NbPtAl2 [P4/mmm], +1.5% uniaxial strain along [001], other dimensions held; SevenNet-l3i5 (machine-learned potential) (remark: without LO-TO splitting); ω$_{max}$(Γ) 348 1/cm
Hg$_{3}$CdS$_{4}$ [#215]; TM; cell volume per atom 25.8 Å³/atom
In2TaAsO8 [Cmmm]; N12 (remark: doubtful: it includes the strain energy of another functional's geometry); formation energy -1.76 eV per atom
InScY$_{2}$N$_{4}$ [#65], external pressure of 4 GPa; DFT-r2SCAN (remark: without LO-TO splitting); ω$_{max}$(Γ) 647 1/cm
LaNiGe2 [R-3m]; HSE12s (remark: without LO-TO splitting); ω$_{max}$(Γ) 227 1/cm
V$_{2}$NbS$_{3}$ [#155]; SCAN; cell volume per atom 14.1 Å³/atom
In$_{2}$ScYN$_{4}$ [#10], biaxial ε$_{∥}$ = +2.4%, (001) plane; DFT (LDA); strain energy 17.49 meV/atom; average in-plane stress (tensile positive) 9.051 GPa
PtTa$_{4}$ [#69]; MS-PBEl; cell volume per atom 17.1 Å³/atom